With r²SCAN+rVV10//rev-vdW-DF2, we obtain for NH<sub>3</sub>* → NH<sub>2</sub>* + H* on Rh(111) with 1.3 hfac ligands per nm² preadsorbed (1.57 nm² cell, hfac: hexafluoroacetylacetonate) (remark: the same calculation in rev-vdW-DF2 missed its lab check on clean surfaces' barriers; any barrier to entering the layer is left out; the slab's lower magnetic state isn't used) an energy of the transition state relative to the gas-phase reactant of -0.02 eV.

With PW6B95-D3(BJ)//ωB97X-D3(BJ), we obtain for the precursor complex in the gas-phase ligand metathesis of TiHI<sub>3</sub> with BH<sub>3</sub> giving TiH<sub>2</sub>I<sub>2</sub> and BH<sub>2</sub>I (S = 0) (remark: not checked against measurements) an enthalpy at 298 K relative to the separated reactants of -212.8 kJ/mol.